Calculated properties

Compound & Symmetry & Case & Method & Remark & Result \\
\hline
zinc-blende boron monophosphide & F$\bar{4}$3m, #216 & Co interstitial defect & r2SCAN & - & Q$_{Bader}$(Co), q = +1 0.47 e; Q$_{Bader}$(Co), q = 0 0.28 e; Q$_{Bader}$(Co), q = -1 0.12 e \\
gas-phase EI fragmentation pathway AlF$_{2}$I + e⁻ → AlF$_{2}$ + I⁺ + 2e⁻ & - & - & r2SCAN-D4//ωB97X-D3(BJ) & not checked against measurements & minimum energy thermochemically required for the reaction at 0 K 13.79 eV \\
amorphous In-Ga-Zn-O (In:Ga:Zn = 2:2:1) & - & O atom (bonded to 3 In at 2.05 to 2.14 Å), pristine structure from quench run 2 & r2SCAN with semicore states & such values missed their lab check; a learned potential made the glass & ¹⁷O quadrupolar coupling constant C_Q 3.32 MHz \\
diamond cubic Si & Fd-3m & Zn on Si's site next to interstitial Fe, charge 0, spin 2, about Cs symmetry, nucleus: Si with 4 Si at 2.34 to 2.36 Å, 4.81 Å from the atom with the most spin, mean of 2 alike & PBEsol on HSE06 geometries & the isotropic part lacks core polarization & ²⁹Si Fermi contact term -6.01 MHz; axial spin-dipolar term b of the ²⁹Si A-tensor (A∥ = a$_{iso}$ + 2b) -1.54 MHz \\
AlH2I adsorbed on Al-terminated Al3Ta(110) & - & - & rev-vdW-DF2 & - & shortest Al_ads–Al_surf distance 2.62 angstrom; shortest Al–Ta bond length between adsorbate and surface 2.70 angstrom; shortest H–Al bond length between adsorbate and surface 1.78 angstrom; length of the longest Al-H bond within the adsorbed species 1.77 angstrom; internal Al-I bond length of the adsorbate 2.57 angstrom \\
acetic acid adsorbed on TiN(111), with a full layer of O in the places of the next N & - & undissociated, 1.08 molecules/nm² & RPA@PBEsol//r2SCAN+rVV10 & not checked against measurements; an idealized termination; at best metastable, as a reacted form is lower in r2SCAN+rVV10; a bond of the surface opens & adsorption energy E$_{ads}$ (negative = exothermic) -0.57 eV \\
reaction Hacac* → acac* + H* on Al/Rh-terminated RhAl(110) & - & Hacac: acetylacetone (enol), acac: acetylacetonate & optB88-vdW//rev-vdW-DF2 & the same calculation in rev-vdW-DF2 missed its lab check & activation energy from the adsorbed reactant 0.45 eV; energy of the activated complex relative to the reactant in the gas phase -0.77 eV \\
shorted capacitor of wurtzite Al0.67Sc0.33N (0001) on Pt(111) and under Ti-ended TiN(111) & - & 8 cation planes thick, ordered alloy with zigzag chains of the rarer cation, fcc Pt and rock-salt TiN strained to fit the film, abrupt single-domain model, polarized away from the top interface, at the interface that the polarization points away from & r2SCAN+rVV10 & not checked against measurements; the top electrode is strained by up to 5.6% & height of the first electrode layer above the film's outermost cations 2.47 angstrom; buckling of the first electrode layer 0.08 angstrom; Q$_{Bader}$/A of the electrode's nearer half 6.05 e/nm²; mean Bader charge q$_{Bader}$ of the film's outermost N -2.18 e; maximum height of the film's N atoms above its outermost cation plane 0.86 angstrom \\
(101) surface of α-cristobalite SiO$_{2}$ with a single-silanol density of 4.9 nm⁻² & - & ordered monolayer of the silanetriol C8H20O3Si (O-H* + R-Si(OH)3 → O-Si(OH)2R* + H2O, R = octyl), 1-molecule cell, 2.45 molecules/nm² & BEEF-vdW on rev-vdW-DF2 geometries & not checked against measurements; the silanes aren't cross-linked & reaction energy per molecule relative to the uncoated surface and gas-phase molecules (negative = favorable) -1.19 eV \\
MoF$_{6}$ on the (110) surface of molybdenum precovered with 3.6 CH$_{3}$ species per nm² & - & supercell area of 1.12 nm² & RPBE//rev-vdW-DF2 & the same calculation in rev-vdW-DF2 missed its lab check on clean surfaces; it may split as it lands & E$_{ads}$ (negative if bound) -1.71 eV; change in adsorbate binding energy from the clean surface (positive = weakened, negative = strengthened) -0.25 eV \\
the reaction SiBrCl2* → SiBrCl* + Cl* on Si-terminated hexagonal MoSi2(10-11) & - & - & harmonic transition-state theory on r2SCAN+rVV10//rev-vdW-DF2 & the same calculation in rev-vdW-DF2 missed its lab check on barriers; the surface itself rearranges & log10(k$_{f}$/s⁻¹) at 200 °C 9.7; log10(k$_{f}$/s⁻¹) at 300 °C 10.3; log10(k$_{f}$/s⁻¹) at 400 °C 10.7; 300 °C reverse rate constant per site at unit coverages, log10(k/s⁻¹) 1.7 \\
gas-phase reaction Cu(OiPr) → Cu(OH) + propene & - & - & ωB97M-V & not checked against measurements & ΔH‡ (298 K), one step 233.9 kJ mol⁻¹; Gibbs activation energy of the one-step reaction at 298 K and 1 bar 231 kJ mol⁻¹; Gibbs activation energy of the one-step reaction at 500 K and 1 bar 228 kJ mol⁻¹; Gibbs activation energy of the one-step reaction at 700 K and 1 bar 226 kJ mol⁻¹; molar entropy of activation for one step at 298 K and 1 bar 11 J/(mol K) \\
the gas-phase ion-pair formation e⁻ + NHBr2 → NBr2⁺ + H⁻ + e⁻ & - & - & ωB97M-V//ωB97X-D3(BJ) & not checked against measurements & minimum energy thermochemically required for the reaction at 0 K 12.36 eV \\
amorphous InGaZnO$_{4}$ with a low mass density of 4.75 g cm⁻³ & - & interstitial H (charge -1; with two electrons trapped on metals) & r2SCAN & not checked against measurements; a learned potential made the glass; without the cell's charged background, about 0.2 eV higher per unit of positive charge; with the core hole its sign may differ; some sites may ionize in a larger cell; some sites include a lasting rearrangement of the glass; most sites are probably less stable than at charge +1 & initial-state O 1s core-level shift (CLS) in binding energy versus the same atoms in the pristine host, averaged first over non-OH O within a 4 Å radius of the defect and then over 32 defect sites -0.12 eV; lowest of 32 per-site averages of the initial-state O 1s XPS binding energy shift for non-hydroxyl oxygen within 4 Å of the defect, with respect to the same atoms in its absence -0.40 eV; initial-state O 1s core-level shift (CLS) in binding energy, averaged over non-OH O within a 4 Å radius of the defect versus the same atoms in the pristine host, highest among 32 defect sites 0.23 eV \\
Ca/Hf co-substituted wurtzite GaN with cation-site fractions of 12.5% Ca and 12.5% Hf & - & zero stress, one Ga$_{36}$Ca$_{6}$Hf$_{6}$N$_{48}$ special quasirandom structure (SQS) & PBEsol & not checked against measurements & lattice constant a 3.312 angstrom; c-axis lattice parameter 5.253 angstrom \\
CCCH$_{2}$O* → CCCHO* + H* on Cu(111) & - & - & RPBE//rev-vdW-DF2 & - & activation energy from the adsorbed reactant 1.10 eV \\
surface-bound SiF$_{3}$N(CH$_{3}$)$_{2}$ on (210)-oriented HfSi (silicon termination, axial lengths b < c < a) & - & - & optB88-vdW//rev-vdW-DF2 & the same calculation in rev-vdW-DF2 missed its lab check & E$_{ads}$ (negative if bound) -1.02 eV; formation energy relative to CH$_{4}$(g), NH$_{3}$(g), SiH$_{4}$(g), HF(g) and H$_{2}$(g) -3.80 eV \\
interstitial Ru atom in hydrogenated amorphous carbon (a-C:H) containing 36 at.% H & - & charge state 0, averaged over cells & r2SCAN & the glass is a bond-switching model & atoms-in-molecules charge of Ru in the pre-migration state 0.60 e; total magnetization at the starting point of the migration path 0 μB; Ru nearest-neighbor distance before migration 1.85 angstrom; lattice strain energy of the amorphous network before the migration jump 2.57 eV \\
Mo cluster with 5 atoms on Rh(111) & - & lowest-energy structure found, unreacted with the surface & PBEsol & the same calculation in r2SCAN+rVV10 missed its lab check; rests on an intact structure that is metastable against reacting with the surface & energy to remove one atom from the cluster as an isolated adatom 0.62 eV \\
a Si vacancy near the interface of HfO2 on Si(001) & - & 0.3 Å into the Si from interface 1, the upper (001) face of Si against HfO2, at a site bonded to 2 O + 2 Si & TASK & one site in one model; includes a wider rearrangement of the stack; not converged with the cell's size; the same calculation in HSE06 missed its lab check & effective correlation energy U for defect charge q = -1 -0.31 eV; effective correlation energy U for defect charge q = -2 0.64 eV \\
OH-terminated amorphous Al$_{2}$O$_{3}$ (7.2 OH nm⁻²) & - & reaction O-H* + MoOF4 → O-MoOF3* + HF at a full inhibitor layer of bis(dimethylamino)dimethylsilane (bound by SiMe2(NMe2)2 + H* → SiC4H12N* + C2H7N; 1.8 per nm²), surface cell area 1.11 nm² & r2SCAN+rVV10 & not checked against measurements; one patch of a glass that a learned potential made; the slab has a lower form & ΔE$_{r}$ for forming the adsorbed products from the non-interacting reactants -1.22 eV; energy of the separated products relative to the separated reactants -1.05 eV \\
O-covered (8.5 atoms/nm²), Al/Ni-terminated NiAl(110) surface with one H adatom added & - & supercell area of 0.94 nm² & r2SCAN+rVV10//rev-vdW-DF2 & the same calculation in rev-vdW-DF2 missed its lab check on clean surfaces & formation energy w.r.t. H$_{2}$ gas -0.11 eV; change in adsorbate binding energy from the clean surface (positive = weakened, negative = strengthened) 0.34 eV \\
a-Si$_{3}$N$_{4}$ with 4.3 NH$_{2}$/nm² and 4.3 NH/nm² & - & reaction [C5H7O2]* + Ti(NMe2)4 → NMe2* + [C5H7O2]Ti(NMe2)3 (Ti(NMe2)4 = tetrakis(dimethylamido)titanium) at a full inhibitor layer of acetylacetone (enol) (bound by Hacac + NH2* → C5H7O2* + NH3; 3.4 per nm²), surface cell area 1.16 nm² & rev-vdW-DF2//r2SCAN+rVV10 & not checked against measurements; from a constrained structure, not a true saddle; its edge-sharing tetrahedra may be unusually reactive; one patch of a glass that a learned potential made; the slab has a lower form & energy of the transition state with respect to the separated reactants 4.77 eV; E$_{TS}$ − E$_{IS}$, with the adsorbed state as initial state (IS) 5.44 eV \\
polar Pca2₁ phase of HfO$_{2}$ with 6.25 cat.% Al and compensating vacancies on 1.56% of O sites & - & epitaxial constraint: polar phase (001), biaxial strain 0%, orientation of lowest energy for this phase, 1 SQS, Hf$_{30}$Al$_{2}$O$_{63}$ & r2SCAN+rVV10 & not checked against measurements & shortest lattice parameter of the pseudocubic cell 4.998 angstrom; intermediate pseudocubic lattice parameter 5.033 angstrom; longest pseudocubic lattice parameter 5.223 angstrom \\